DFT results

- the first intermediate in the aqueous oxidation of the Ge-Si bond of Ge(SiH3)F2-SiH3 (a cluster model of SiGe) by peracetic acid, 3 further explicit waters, etchant at 1 mol/L, multistep oxidation; at this point: with the bond whole: ωB97M-V/SMD//B3LYP-D4 Wiberg bond index (WBI) for the Ge-Si bond to the departing group 0.34, IAO-derived charge of the germanium center 0.62 e, IAO partial charge of the leaving silicon atom 0.85 e
- second intermediate in the aqueous oxidation of the Ge-Si bond of Ge(GeH3)(SiH3)(OH)-SiH3 (a cluster model of SiGe) by peracetic acid, 3 further explicit waters, etchant at 1 mol/L, multistep oxidation; at this point: with the bond whole: ωB97M-V/SMD//B3LYP-D4 Wiberg bond index (WBI) for the Ge-Si bond to the departing group 0.86, IAO-derived charge of the germanium center 0.25 e, IAO partial charge of the leaving silicon atom 0.61 e
- the transition state in the aqueous cleavage of the Ge-Si bond of GeH2(SiH3)-SiH3 (a cluster model of SiGe) by water (helped by H3PO4), 3 further explicit waters, etchant at 1 mol/L, direct path with no adduct; at this point: Ge-O forms, Ge-Si breaks and H transfer: ωB97M-V/SMD//B3LYP-D4 Wiberg bond index (WBI) for the Ge-Si bond to the departing group 0.21, IAO-derived charge of the germanium center 0.52 e, IAO partial charge of the leaving silicon atom 0.05 e, Wiberg bond order of the Ge–O bond being formed 0.45
- the first transition state in the aqueous oxidation of the Ge-Si bond of Ge(SiH3)(OH)2-SiH3 (a cluster model of SiGe) by HO2⁻, no further explicit waters, etchant at 1 mol/L, multistep oxidation; at this point: Si-O forms: ωB97M-V/SMD//B3LYP-D4 Wiberg bond index (WBI) for the Ge-Si bond to the departing group 0.93, IAO-derived charge of the germanium center 0.83 e, IAO partial charge of the leaving silicon atom 0.44 e
- first intermediate in the cleavage of the Ge–Si bond of the SiGe cluster model Ge(OH)3-SiH3 by HF in aqueous solution, 3 further explicit waters, etchant at 1 mol/L, associative path; at this point: adduct: ωB97M-V/SMD//B3LYP-D4 Wiberg bond index (WBI) for the Ge-Si bond to the departing group 0.91, IAO-derived charge of the germanium center 1.34 e, IAO partial charge of the leaving silicon atom 0.41 e, new-bond Ge–F Wiberg index 0.39
- aqueous GeH(GeH3)2-SiH3, before any attack on the bond shown by the dash: ωB97M-V/SMD//B3LYP-D4 Wiberg bond index (WBI) for the Ge-Si bond to the departing group 1, IAO-derived charge of the germanium center -0.03 e, IAO partial charge of the leaving silicon atom 0.44 e, orbital energy of the HOMO -9.323 eV, orbital energy of the possibly diffuse LUMO 1.135 eV
- the first transition state in the aqueous cleavage of the Ge-Si bond of Ge(SiH3)2F-SiH3 (a cluster model of SiGe) by HF, 3 further explicit waters, etchant at 1 mol/L, associative path; at this point: Ge-F forms and H transfer: ωB97M-V/SMD//B3LYP-D4 Wiberg bond index (WBI) for the Ge-Si bond to the departing group 0.97, IAO-derived charge of the germanium center 0.39 e, IAO partial charge of the leaving silicon atom 0.44 e, Wiberg bond order of the Ge–F bond being formed 0.15
- intermediate of the aqueous GeH(GeH3)2-SiH3 + HF2⁻ reaction (Ge–Si cleavage, SiGe cluster model), 3 further explicit waters, etchant at 1 mol/L, direct path with no adduct; at this point: with the bond broken and a new group on the center: ωB97M-V/SMD//B3LYP-D4 Wiberg bond index (WBI) for the Ge-Si bond to the departing group 0.06, IAO-derived charge of the germanium center 0.54 e, IAO partial charge of the leaving silicon atom -0.26 e, new-bond Ge–F Wiberg index 0.48
- first intermediate in the aqueous cleavage of the Ge-Si bond of Ge(SiH3)(OH)2-SiH3 (a cluster model of SiGe) by OH⁻ with N(CH3)4⁺, 3 further explicit waters, etchant at 1 mol/L, its parts already together, associative path; at this point: adduct: ωB97M-V/SMD//B3LYP-D4 Wiberg bond index (WBI) for the Ge-Si bond to the departing group 0.93, IAO-derived charge of the germanium center 0.86 e, IAO partial charge of the leaving silicon atom 0.38 e
- first transition state in the aqueous oxidation of the Ge-Si bond of Ge(SiH3)(OH)2-SiH3 (a cluster model of SiGe) by peracetic acid, 3 further explicit waters, etchant at 1 mol/L, multistep oxidation; at this point: Ge-O forms and 3 H transfers: ωB97M-V/SMD//B3LYP-D4 Wiberg bond index (WBI) for the Ge-Si bond to the departing group 0.95, IAO-derived charge of the germanium center 0.84 e, IAO partial charge of the leaving silicon atom 0.43 e, Wiberg bond order of the Ge–O bond being formed 0.10
- transition state in the aqueous cleavage of the Ge-Si bond of GeH2(OH)-SiH3 (a cluster model of SiGe) by HF, 3 further explicit waters, etchant at 1 mol/L, direct path with no adduct; at this point: Ge-F forms, Ge-Si breaks and 4 H transfers: ωB97M-V/SMD//B3LYP-D4 Wiberg bond index (WBI) for the Ge-Si bond to the departing group 0.06, IAO-derived charge of the germanium center 1.23 e, IAO partial charge of the leaving silicon atom -0.21 e, Wiberg bond order of the Ge–F bond being formed 0.59
- first intermediate in the aqueous oxidation of the Ge-Si bond of GeH(SiH3)F-SiH3 (a cluster model of SiGe) by H2O2, 3 further explicit waters, etchant at 1 mol/L, multistep oxidation; at this point: with the bond whole: ωB97M-V/SMD//B3LYP-D4 Wiberg bond index (WBI) for the Ge-Si bond to the departing group 0.60, IAO-derived charge of the germanium center 0.31 e, IAO partial charge of the leaving silicon atom 0.75 e
- GeH2(SiH3)-SiH3 (SiGe cluster model) + HF + H3O⁺ at TS1 of aqueous Ge-Si bond cleavage, 3 further explicit waters, etchant at 1 mol/L, its parts already together, direct path with no adduct; at this point: Ge-F forms, Ge-Si breaks and H transfer: ωB97M-V/SMD//B3LYP-D4 Wiberg bond index (WBI) for the Ge-Si bond to the departing group 0.22, IAO-derived charge of the germanium center 0.62 e, IAO partial charge of the leaving silicon atom -0.19 e, Wiberg bond order of the Ge–F bond being formed 0.46
- second transition state in the aqueous oxidation of the Ge-Si bond of Ge(OH)2F-SiH3 (a cluster model of SiGe) by peracetic acid, 3 further explicit waters, etchant at 1 mol/L, multistep oxidation; at this point: Si-O forms, Ge-Si breaks, O-O breaks and H transfer: ωB97M-V/SMD//B3LYP-D4 Wiberg bond index (WBI) for the Ge-Si bond to the departing group 0.91, IAO-derived charge of the germanium center 1.36 e, IAO partial charge of the leaving silicon atom 0.49 e
- intermediate in the aqueous oxidation of the Ge-Si bond of Ge(OH)2F-SiH3 (a cluster model of SiGe) by peracetic acid, 3 further explicit waters, etchant at 1 mol/L, multistep oxidation; at this point: adduct: ωB97M-V/SMD//B3LYP-D4 Wiberg bond index (WBI) for the Ge-Si bond to the departing group 0.90, IAO-derived charge of the germanium center 1.33 e, IAO partial charge of the leaving silicon atom 0.42 e
- first transition state in the aqueous oxidation of the Ge-Si bond of GeH2(SiH3)-SiH3 (a cluster model of SiGe) by H2O2 with F⁻, 3 further explicit waters, etchant at 1 mol/L, its parts already together, multistep oxidation; at this point: Si-F forms: ωB97M-V/SMD//B3LYP-D4 Wiberg bond index (WBI) for the Ge-Si bond to the departing group 0.87, IAO-derived charge of the germanium center -0.04 e, IAO partial charge of the leaving silicon atom 0.60 e
- the third transition state in the aqueous oxidation of the Ge-Si bond of GeH2(SiH3)-SiH3 (a cluster model of SiGe) by H2O2 with NH3, 3 further explicit waters, etchant at 1 mol/L, its parts already together, multistep oxidation; at this point: Ge-O forms, O-O breaks and 2 H transfers: ωB97M-V/SMD//B3LYP-D4 (remark: the vibrations don't confirm a saddle) Wiberg bond index (WBI) for the Ge-Si bond to the departing group 0.13, IAO-derived charge of the germanium center -0.42 e, IAO partial charge of the leaving silicon atom 0.95 e
- transition state in the aqueous oxidation of the Ge-Si bond of GeH2(SiH3)-SiH3 (a cluster model of SiGe) by H2SO5, 3 further explicit waters, etchant at 1 mol/L, its parts already together, one-step oxidation; at this point: Ge-O forms, Si-O forms, Ge-Si breaks, O-O breaks and 2 H transfers: ωB97M-V/SMD//B3LYP-D4 Wiberg bond index (WBI) for the Ge-Si bond to the departing group 0.77, IAO-derived charge of the germanium center 0.08 e, IAO partial charge of the leaving silicon atom 0.57 e, Wiberg bond order of the Ge–O bond being formed 0.14